Calculated properties

| compound | space group | case | functional | result |
|---|---|---|---|---|
| Ca4Mg | P-421c | (110) surface, thickness t = 14.9 Å | r2SCAN meta-GGA | mean distance to the nearest neighbour 3.462 Å; distance between the film's outermost nuclei 13.14 Å; shortest distance between two atoms 3.318 Å |
| SrPt2GaGe | P4/nmm | (100) surface, thickness t = 6.5 Å | r2SCAN meta-GGA | mean distance to the nearest neighbour 2.633 Å; distance between the film's outermost nuclei 4.669 Å; shortest distance between two atoms 2.437 Å |
| Pd2NiTe2 | Ibam | (110) surface, thickness t = 10.9 Å | r2SCAN meta-GGA | mean distance to the nearest neighbour 2.567 Å; distance between the film's outermost nuclei 10.14 Å; shortest distance between two atoms 2.484 Å |
| Ta2Pd | Fmmm | (110) surface, thickness t = 13.8 Å | r2SCAN meta-GGA | mean distance to the nearest neighbour 2.724 Å; distance between the film's outermost nuclei 12.41 Å; shortest distance between two atoms 2.630 Å |
| Zr3Au2In | P4/mmm | (110) surface, thickness t = 8.7 Å | r2SCAN meta-GGA | mean distance to the nearest neighbour 2.929 Å; distance between the film's outermost nuclei 6.931 Å; shortest distance between two atoms 2.862 Å |
| NbIr | - | (001) thin film, roughly 10 Å in thickness, outermost Nb sites occupied by Hf | DFT (PBEsol) | mean distance to the nearest neighbour 2.716 Å; height between the outermost atoms 7.573 Å; distance from a replaced site to the nearest atom of the rest of the film 2.719 Å |
| V5Ir | Cmmm | (010) surface, thickness t = 12.5 Å | r2SCAN meta-GGA | mean distance to the nearest neighbour 2.513 Å; distance between the film's outermost nuclei 10.43 Å; shortest distance between two atoms 2.478 Å |
| YZr2Zn | P4mm | (110) surface, thickness t = 4.6 Å | r2SCAN meta-GGA | mean distance to the nearest neighbour 2.842 Å; distance between the film's outermost nuclei 2.594 Å; shortest distance between two atoms 2.727 Å |
| NaAcPo2 | R-3m | (11-20) surface, 9.6 Å film | HSE06 hybrid DFT | mean distance to the nearest neighbour 3.238 Å; distance between the film's outermost nuclei 7.579 Å; shortest distance between two atoms 3.195 Å |
| CaZnPtGe2 | I-4m2 | (100) surface, thickness t = 8.3 Å | r2SCAN meta-GGA | mean distance to the nearest neighbour 2.580 Å; distance between the film's outermost nuclei 7.301 Å; shortest distance between two atoms 2.440 Å |
| PbCuF4 | C2/m | (010) surface, 11.5 Å film | DFT (PBEsol) | mean distance to the nearest neighbour 1.985 Å; distance between the film's outermost nuclei 10.47 Å; shortest distance between two atoms 1.862 Å |
| Pt5NiCu6 | Immm | (001) surface, thickness t = 11.4 Å | DFT (PBEsol) | mean distance to the nearest neighbour 2.557 Å; distance between the film's outermost nuclei 9.477 Å; shortest distance between two atoms 2.519 Å |